Computed values

compound & system & functional & remark & result \\
\hline
amorphous SiO2 with 4.1 OH per nm² & reaction O-H* + AlCl3 → O-AlCl2* + HCl (first ligand exchange), 1.45 nm² cell & RPBE//r2SCAN+rVV10 & not checked against measurements; one patch of a glass that a learned potential made & adsorption energy before reaction (negative if bound) -0.88 eV; reaction energy (from the separated reactants to the separated products) -0.30 eV; reaction energy (from the separated reactants to the separated products, at the best site found) -0.68 eV; reaction energy (from the separated reactants to the adsorbed products, before desorption) -0.21 eV; desorption energy of the gaseous product -0.09 eV \\
otherwise H-covered Si(001)-2×1 & reaction SiH4(g) → SiH3* + H* (dissociative adsorption) at neighbouring atoms of two dimers in one row (bare Si and bare Si), 2.36 nm² cell & r2SCAN+rVV10 & not checked against measurements & adsorption energy before reaction (negative if bound) -0.24 eV; reaction energy (from the separated reactants to the product) -2.48 eV \\
hydrogen-covered Si(001)-(2×1) surface, apart from the reaction site, with one germanium atom directly underneath that site & reaction Si2H6(g) → SiH3* + SiH3* (dissociative adsorption) at the two atoms of one dimer (bare Si and bare Si), A = 2.36 nm² per surface cell & r2SCAN+rVV10 & not checked against measurements & adsorption energy before reaction (negative if bound) -0.46 eV; reaction energy (from the separated reactants to the product) -2.67 eV \\
H-Ge(111) surface with each top Ge atom singly terminated & etch step (*Ge)3GeH + H2O(g) → (*Ge)3Ge(OH) + H2(g) (H2O replacing H), simulation cell of 1.25 nm² & HSE06-D3(BJ)//r2SCAN+rVV10 with a CCSD(T) cluster correction & not checked against measurements & adsorption energy before reaction (negative if bound) -0.10 eV; reaction energy (from the separated reactants to the separated products) 0.07 eV; reaction energy (from the separated reactants to the adsorbed products, before desorption) 0.00 eV; desorption energy of the gaseous product 0.06 eV \\